{"compound": "bare Ru(0001) surface relative to amorphous Al2O3 with 7.2 OH nm⁻²", "system": "initial uptake of bis(ethylcyclopentadienyl)ruthenium after the inhibitor acetic acid (100 Pa; a layer with a one-molecule gap in each cell wherever it stays), precursor at 10 Pa", "method": "transition-state theory on optB88-vdW//r2SCAN+rVV10 (no better than guessing on published processes)", "remark": "r2SCAN+rVV10 missed its lab check on sticking probabilities; first steps on ideal surfaces, not a film's selectivity; one patch of a glass that a learned potential made; the slab has a lower form; this approach missed its lab check on selectivity; uptake on Al2O3 is rough; uptake on Ru(0001) is rough", "log10 of the relative uptake rate on Ru(0001) versus Al2O3 at 150 °C": 14.1, "log10 of the relative uptake rate on Ru(0001) versus Al2O3 at 250 °C": 11.5, "log10 of the relative uptake rate on Ru(0001) versus Al2O3 at 350 °C": 9.9}